Simulation summary

Be2HfN2(0001) slab in R-3m, No. 166 by r2SCAN => work function Φ 2.9 eV
L10 PdZn in P4/mmm, (101) surface by r2SCAN => work function Φ 4.7 eV
antiperovskite PtCu3N(111) slab by r2SCAN => work function Φ 5.6 eV
MgZrRh2(110) slab in P4/mmm, No. 123 by r2SCAN => work function Φ 4.2 eV
HfTiC(10-12) slab in P63/mmc, No. 194 by PBEsol => work function Φ 3.7 eV
PdPtIn2 in Fm-3m, (211) surface by r2SCAN => work function Φ 4.5 eV
Gd2C(10-13) slab in P-3m1, No. 164 by r2SCAN => work function Φ 3.0 eV
ScTiN in R-3m, (10-17) surface by r2SCAN => work function Φ 3.2 eV
BiSe2(01-12) slab in P-3m1, No. 164 by r2SCAN+rVV10 => work function Φ 5.1 eV
TiW3(221) slab in Fm-3m, No. 225 by r2SCAN => work function Φ 4.2 eV
Mg2Zn(112) slab in Ibam, No. 72 by r2SCAN => work function Φ 3.8 eV
WNiBe in Imma, (010) surface, no spin by r2SCAN => work function Φ 4.3 eV
Ba2CuInO3Te(102) slab in P4/nmm, No. 129 by r2SCAN => work function Φ 3.3 eV
Mo3N5(001) slab in Cmcm, No. 63 by r2SCAN+rVV10 => work function Φ 4.7 eV
Hf7Ti2Ge2N8(0001) slab in P-6m2, No. 187 by r2SCAN => work function Φ 5.6 eV
Hf2GaGe(111) slab in Pmma, No. 51 by r2SCAN => work function Φ 4.4 eV